Simulation summary

bare (111)-oriented palladium surface, Cl atom (bonded to 3 Pd of the surface) of the adsorbed product of the step MoCl5 → MoCl4* + Cl*, coverage 0.95 × 10¹⁴ cm⁻² by r²SCAN+rVV10 (remark: may be in another magnetic state; the product may have lower forms) => shortest bond length Cl-Pd (to the surface) 2.43 Å, longest bond length Cl-Pd (to the surface) 2.44 Å, height above the adsorbate-free surface's top heavy atom 1.8 Å